When Sr2RuSnO6 (space group I4/m) (-1.6% biaxial strain in the (001) plane) is calculated with PBEsol, the net magnetization is 0.2 μB per atom.

When 1T-CrSe2 ((0001) biaxial strain, ε = -0.75%) is calculated with rev-vdW-DF2, the net magnetization is 0.7 μB per atom.

We ran optB88-vdW on LaNbO7Ti2 (space group Cmcm, no. 63) and found that its net magnetization is 0.2 μB per atom.

We ran TPSS on delafossite CuO2Pr and found that its net magnetization is 0.5 μB per atom.

We ran revPBE on MnMoSi2 (space group P21) and found that its net magnetization is 0.5 μB per atom.

When BiNiO2S (space group P4mm) is calculated with r2SCAN+rVV10, the net magnetization is 0.3 μB per atom.

We ran LDA (VWN) on GeMnNiV (space group F-43m, no. 216) (external pressure of 16 GPa) and found that its net magnetization is 0.1 μB per atom.

We ran r2SCAN on BaCoCO2 (space group P4/mmm) and found that its net magnetization is 0.1 μB per atom.

When CsCl-type CoTi is calculated with PBE, the net magnetization is 0.4 μB per atom.

When MnPS3 (space group C2/m, no. 12) ((001) biaxial strain, ε = +0.8%) is calculated with PBE, the net magnetization is 0.0 μB per atom.

When CdMnVO4 (space group Cmcm) is calculated with r2SCAN, the net magnetization is 0.6 μB per atom.

When CaMnSi (space group P4/nmm, no. 129) (-0.75% uniaxial strain parallel to [001]) is calculated with revPBE, the net magnetization is 0.7 μB per atom.

When Fe2Ni2PdPt3 (space group Pmm2, no. 25) (under uniaxial strain of -2.4% in the [001] direction, other dimensions fixed) is calculated with PBE, the net magnetization is 1.1 μB per atom.

When CrN (space group Fm-3m, no. 225) (at the lattice parameters of NbN) is calculated with MS2, the net magnetization is 1.5 μB per atom.

When Co2Fe3Rh (space group Pmma, no. 51) is calculated with PBE, the net magnetization is 2.2 μB per atom.

When HfO8Ti2V (space group Pmmm, no. 47) (shear strain of +3.6% between the [010] and [001] directions) is calculated with HSE06, the net magnetization is 0.1 μB per atom.